DFT results

* C4H2O3 in P212121: r2SCAN+rVV10 occupation n_2p per C atom 2.4, barycentre of the filled part of the C 2p band referenced to the valence band edge Ev -4.91 eV, occupation n_1s per H atom 0.7, barycentre of the filled part of the H 1s band referenced to the valence band edge Ev -5.73 eV, occupation n_2p per O atom 4.5, barycentre of the filled part of the O 2p band referenced to the valence band edge Ev -3.37 eV
* Y2Ni4CuP3 in P-4m2: r²SCAN occupation n_3p per P atom 3.9, barycentre of the filled part of the P 3p band referenced to the Fermi energy -4.72 eV
* Tl(NO3)2 in P1: r²SCAN occupation n_6s per Tl atom 1.4, barycentre of the filled part of the Tl 6s band referenced to the valence band edge Ev -3.00 eV, occupation n_6p per Tl atom 0.6, barycentre of the filled part of the Tl 6p band referenced to the valence band edge Ev -5.32 eV, occupation n_2p per N atom 1.8, barycentre of the filled part of the N 2p band referenced to the valence band edge Ev -7.62 eV
* Au7Ga2 in P-62m: r²SCAN occupation n_5d per Au atom 9.7, barycentre of the filled part of the Au 5d band referenced to the Fermi energy -4.70 eV, occupation n_4s per Ga atom 1.4, barycentre of the filled part of the Ga 4s band referenced to the Fermi energy -6.76 eV, occupation n_4p per Ga atom 2.5, barycentre of the filled part of the Ga 4p band referenced to the Fermi energy -4.42 eV
* LiWBr6 in C2/m: r2SCAN+U+rVV10 occupation n_5d per W atom 4.3, occupation n_4p per Br atom 5.3, barycentre of the filled part of the Br 4p band referenced to the valence band edge Ev -1.83 eV
* CaGeSe2 in P21/m: r2SCAN+rVV10 occupation n_4s per Ge atom 1.9, barycentre of the filled part of the Ge 4s band referenced to the valence band edge Ev -6.95 eV, occupation n_4p per Ge atom 1.9, occupation n_4p per Se atom 4.9, barycentre of the filled part of the Se 4p band referenced to the valence band edge Ev -2.75 eV
* Zr2Ni2Sn in P42/mnm: r²SCAN occupation n_4d per Zr atom 3.2, barycentre of the filled part of the Zr 4d band referenced to the Fermi energy -2.42 eV, occupation n_3d per Ni atom 8.8, barycentre of the filled part of the Ni 3d band referenced to the Fermi energy -2.21 eV, occupation n_5s per Sn atom 1.3, barycentre of the filled part of the Sn 5s band referenced to the Fermi energy -8.31 eV
* Co2AuGe4 in R-3m: r²SCAN occupation n_4p per Ge atom 2.7, barycentre of the filled part of the Ge 4p band referenced to the Fermi energy -4.05 eV
* C12H18Cl2N2O2 in P-1: r2SCAN+rVV10 occupation n_2p per N atom 2.9, barycentre of the filled part of the N 2p band referenced to the valence band edge Ev -6.29 eV, occupation n_3p per Cl atom 5.7, barycentre of the filled part of the Cl 3p band referenced to the valence band edge Ev -0.25 eV
* ZrRhPdCu in F-43m: r²SCAN occupation n_3d per Cu atom 9.7, barycentre of the filled part of the Cu 3d band referenced to the Fermi energy -2.66 eV
* CeFe2Al8 in Pbam: r²SCAN occupation n_3p per Al atom 2.1, barycentre of the filled part of the Al 3p band referenced to the Fermi energy -3.73 eV
* AcPd4H6 in P1: r²SCAN occupation n_6d per Ac atom 1.9, barycentre of the filled part of the Ac 6d band referenced to the Fermi energy -3.56 eV, occupation n_5f per Ac atom 0.4, barycentre of the filled part of the Ac 5f band referenced to the Fermi energy -3.74 eV, occupation n_4d per Pd atom 9.3, barycentre of the filled part of the Pd 4d band referenced to the Fermi energy -3.10 eV